Ti4PbGe (P-6m2) by vdW-DF3-opt2 (remark: doubtful: it includes the strain energy of another functional's geometry) -> mixing energy relative to Ti2Ge and Ti2Pb in the P63/mmc structure 57.12 meV atom⁻¹